Computed values

the Σ17 (410)[001] symmetric tilt grain boundary in fcc Cu by r2SCAN + Landauer transport (remark: this method missed its lab check) => resistance–area product (RA) 0.127 fΩ m², electron reflection coefficient R (mean) 12.6 %, area-normalized Landauer conductance 0.9916 ×10¹⁵ S/m²
the bcc Mo(110) / 45.5 O atoms per nm² / hcp Ru(0001) junction, listed from the bottom up, matched at 14:15 surface cells, strained by up to 1.4%, each crystal's close-packed rows turned from the last one's by 11° by LDA + Landauer transport (remark: the same calculation in r2SCAN missed its lab check on sharp joins of pure metals; an idealized interface; its magnetic state is unsure; a lower structure may exist) => resistance–area product (RA) 6.37 fΩ m², electron reflection coefficient R (mean), bottom Mo side incidence 88.6 %, mean reflection coefficient for electrons arriving from the top Ru layer 91.5 %, area-normalized Landauer conductance 0.1413 ×10¹⁵ S/m²
bcc Mo(110) / Ti-terminated C49 TiSi2(010) junction, from bottom to top, 9:5 cell coincidence, strain no more than 1.5%, close-packed rows aligned by LAK + Landauer transport (remark: the same calculation in r2SCAN missed its lab check on sharp joins of pure metals; an idealized interface; may not be converged) => resistance–area product (RA) 8.10 fΩ m², electron reflection coefficient R (mean), bottom Mo side incidence 91.7 %, mean electron reflection probability for incidence from the upper TiSi₂ 57.6 %, area-normalized Landauer conductance 0.09213 ×10¹⁵ S/m²
asymmetric 33.6° grain boundary (-2 -13 5)/(-3 -3 2) (Σ33) in fcc Rh by LAK + Landauer transport (remark: the same calculation in r2SCAN missed its lab check) => resistance–area product (RA) 0.465 fΩ m², electron reflection coefficient R (mean), (2̄ 1̄3 5) side incidence 53.1 %, electron reflection coefficient R (mean), (3̄ 3̄ 2) side incidence 50.5 %, area-normalized Landauer conductance 1.115 ×10¹⁵ S/m²
CsCl-type RuAl(110) / about 10 Å of melt-quenched W2C / CsCl-type RuAl(110) junction, small samples, N = 3, lowest-energy one taken, film stack named from the bottom layer upward, close-packed directions parallel by PBEsol + Landauer transport (remark: the same calculation in r2SCAN missed its lab check on sharp joins of pure metals; a learned potential made the glass) => resistance–area product (RA) 3.37 fΩ m², electron reflection coefficient R (mean) 82.1 %, area-normalized Landauer conductance 0.2437 ×10¹⁵ S/m²
the CsCl-type RuAl(110) / 7 atomic planes of N-terminated rock-salt TaN(111) / CsCl-type RuAl(110) junction, listed from the bottom up, matched at 8:12:8 surface cells, strained by up to 3%, each crystal's close-packed rows turned from the last one's by 7° then 7° by LAK + Landauer transport (remark: the same calculation in r2SCAN missed its lab check on sharp joins of pure metals; an idealized interface; a layer is distorted or partly rebuilt) => resistance–area product (RA) 5.15 fΩ m², electron reflection coefficient R (mean) 87.5 %, area-normalized Landauer conductance 0.1697 ×10¹⁵ S/m²
the fcc Ir(111) / 6.9 N atoms per nm² / fcc Ir(111) junction, listed from the bottom up, close-packed rows parallel, the two leads aligned by LAK + Landauer transport (remark: the same calculation in r2SCAN missed its lab check on sharp joins of pure metals; an idealized interface) => resistance–area product (RA) 0.681 fΩ m², electron reflection coefficient R (mean) 55.9 %, area-normalized Landauer conductance 0.8207 ×10¹⁵ S/m²
bcc Mo(110) / C2/m CuAl(010) junction, written bottom/top, 19:2 surface unit cells matched, mismatch strain up to 0.6%, each crystal twisted by 2° from the previous one (close-packed rows) by LAK + Landauer transport (remark: the same calculation in r2SCAN missed its lab check on sharp joins of pure metals; an idealized interface) => resistance–area product (RA) 2.05 fΩ m², electron reflection coefficient R (mean), bottom Mo side incidence 72.7 %, mean electron reflection probability for incidence from the upper CuAl 51.7 %, area-normalized Landauer conductance 0.3036 ×10¹⁵ S/m²
Σ43 (335)[1-10] symmetric tilt grain boundary in bcc W by PBEsol with spin–orbit coupling + Landauer transport (remark: the same calculation in r2SCAN missed its lab check) => resistance–area product (RA) 1.24 fΩ m², electron reflection coefficient R (mean) 49.3 %, area-normalized Landauer conductance 0.3977 ×10¹⁵ S/m²
the Σ41 (540)[001] symmetric tilt grain boundary in CsCl-type IrAl by PBEsol with spin–orbit coupling + Landauer transport (remark: the same calculation in r2SCAN missed its lab check on pure metals' clean boundaries; a lower structure may exist; the boundary changed form in its last relaxation; may not be converged) => resistance–area product (RA) 4.83 fΩ m², electron reflection coefficient R (mean) 59.7 %, area-normalized Landauer conductance 0.1236 ×10¹⁵ S/m²
asymmetric 73° grain boundary (-1 0 4)/(2 0 1) in D022 Al3Ti by r2SCAN + Landauer transport (remark: this method missed its lab check on pure metals' clean boundaries; a form of nearly equal energy has another resistance) => resistance–area product (RA) 2.13 fΩ m², electron reflection coefficient R (mean), (1̄ 0 4) side incidence 51.6 %, electron reflection coefficient R (mean), (2 0 1) side incidence 54.7 %, area-normalized Landauer conductance 0.2496 ×10¹⁵ S/m²
Mo(110)/IrAl(110) interface (bcc Mo, CsCl-type IrAl), from bottom to top, 4:2 cell coincidence, strain no more than 2.6%, close-packed rows aligned by r2SCAN + Landauer transport (remark: this method missed its lab check on sharp joins of pure metals; an idealized interface) => resistance–area product (RA) 7.99 fΩ m², electron reflection coefficient R (mean), bottom Mo side incidence 91.9 %, mean electron reflection probability for incidence from the upper IrAl 66.9 %, area-normalized Landauer conductance 0.09941 ×10¹⁵ S/m²